[optB88-vdW//rev-vdW-DF2] Pd₇P₃ [R3̄, rhombohedral] (remark: not checked against measurements; counts from a falsely ferromagnetic state of an element): harmonic free energy of formation at 200 °C (from solid Pd and black phosphorus) = -0.440 eV/atom, harmonic free energy of formation at 300 °C (from solid Pd and black phosphorus) = -0.444 eV/atom, harmonic free energy of formation at 400 °C (from solid Pd and black phosphorus) = -0.448 eV/atom
[rev-vdW-DF2] Mo₃P [I4̄2m, tetragonal] (remark: not checked against measurements): harmonic free energy of formation at 200 °C (from solid Mo and black phosphorus) = -0.354 eV/atom, harmonic free energy of formation at 300 °C (from solid Mo and black phosphorus) = -0.354 eV/atom, harmonic free energy of formation at 400 °C (from solid Mo and black phosphorus) = -0.354 eV/atom
[optB88-vdW//rev-vdW-DF2] HfZn₂₂ [Fd3̄m, cubic] (remark: not checked against measurements): harmonic free energy of formation at 200 °C = -0.037 eV/atom, harmonic free energy of formation at 300 °C = -0.037 eV/atom, harmonic free energy of formation at 400 °C = -0.037 eV/atom
[optB88-vdW//rev-vdW-DF2] ReO3-type TiF₃ (remark: not checked against measurements; open d shells are described poorly without a U): harmonic free energy of formation at 200 °C (from solid Ti and F2 gas at 1 bar) = -3.212 eV/atom, harmonic free energy of formation at 300 °C (from solid Ti and F2 gas at 1 bar) = -3.153 eV/atom, harmonic free energy of formation at 400 °C (from solid Ti and F2 gas at 1 bar) = -3.094 eV/atom
[optB88-vdW//rev-vdW-DF2] Mo2N [I41/amd] (remark: not checked against measurements; has imaginary modes): harmonic free energy of formation at 200 °C (from solid Mo and N2 gas at 1 bar) = -0.254 eV/atom, harmonic free energy of formation at 300 °C (from solid Mo and N2 gas at 1 bar) = -0.229 eV/atom, harmonic free energy of formation at 400 °C (from solid Mo and N2 gas at 1 bar) = -0.204 eV/atom
[rev-vdW-DF2] IrBr₃ [C2/m, monoclinic] (remark: not checked against measurements; has imaginary modes): harmonic free energy of formation at 200 °C (from solid Ir and Br2 gas at 1 bar) = -0.178 eV/atom, harmonic free energy of formation at 300 °C (from solid Ir and Br2 gas at 1 bar) = -0.115 eV/atom, harmonic free energy of formation at 400 °C (from solid Ir and Br2 gas at 1 bar) = -0.053 eV/atom
[rev-vdW-DF2] β-Nb₂N [P3̄1m, trigonal] (remark: not checked against measurements): harmonic free energy of formation at 200 °C (from solid Nb and N2 gas at 1 bar) = -0.859 eV/atom, harmonic free energy of formation at 300 °C (from solid Nb and N2 gas at 1 bar) = -0.823 eV/atom, harmonic free energy of formation at 400 °C (from solid Nb and N2 gas at 1 bar) = -0.787 eV/atom
[optB88-vdW//rev-vdW-DF2] rock-salt HfC [Fm3̄m, cubic] (remark: not checked against measurements): harmonic free energy of formation at 200 °C = -1.028 eV/atom, harmonic free energy of formation at 300 °C = -1.024 eV/atom, harmonic free energy of formation at 400 °C = -1.021 eV/atom
[RPBE//rev-vdW-DF2] TaI₄ [P1̄, triclinic] (remark: not checked against measurements): harmonic free energy of formation at 200 °C (from solid Ta and I2 gas at 1 bar) = -0.126 eV/atom, harmonic free energy of formation at 300 °C (from solid Ta and I2 gas at 1 bar) = -0.065 eV/atom, harmonic free energy of formation at 400 °C (from solid Ta and I2 gas at 1 bar) = -0.003 eV/atom
[RPBE//rev-vdW-DF2] Co₂Al₉ [P2₁/c, monoclinic] (remark: not checked against measurements): harmonic free energy of formation at 200 °C = -0.292 eV/atom, harmonic free energy of formation at 300 °C = -0.288 eV/atom, harmonic free energy of formation at 400 °C = -0.284 eV/atom
[rev-vdW-DF2] MnP-type PtSi (remark: not checked against measurements): harmonic free energy of formation at 200 °C = -0.645 eV/atom, harmonic free energy of formation at 300 °C = -0.647 eV/atom, harmonic free energy of formation at 400 °C = -0.649 eV/atom
[RPBE//rev-vdW-DF2] rock-salt VC (remark: not checked against measurements): harmonic free energy of formation at 200 °C = -0.419 eV/atom, harmonic free energy of formation at 300 °C = -0.417 eV/atom, harmonic free energy of formation at 400 °C = -0.414 eV/atom